Computed values

CuAl3As2Se2 [P-4m2, no. 115] by AFQMC on the volume (with the RPA's size correction) -> AFQMC bulk modulus 78 GPa, V_AFQMC 22.20 Å³/atom, ΔV/V (AFQMC − DFT) -0.1 %
LaFe5P3 [P4mm, no. 99] by r2SCAN meta-GGA -> cell volume per atom 14 Å³/atom